## Pt2SnBi3 (space group Pm)
r2SCAN+rVV10 results
ΔEf: -0.32 eV atom⁻¹